## [Co(C2H8N2)(OH)(H2O)3]²⁺ dissolved in water, octahedral, singlet, ligand bound by 2 amine N; ligand, in any protonation state: ethylenediamine
B3LYP-D4/C-PCM with 12 explicit outer waters results
⟨r(Co–N_amine)⟩: 1.935 Å
d_avg(Co–OH): 1.879 Å
average Co–OH₂ bond length: 1.975 Å
number of H-bonds donated to outer-shell waters: 9
total number of HBs accepted from the outer solvating waters: 3